First-principles data

We ran the RPA on formation and cohesion (on r2SCAN's orbitals) on TiSnO4 (space group Cmmm) (remark: from hcp Ti and white Sn) and found that its E_f (RPA) is -2.55 eV/atom.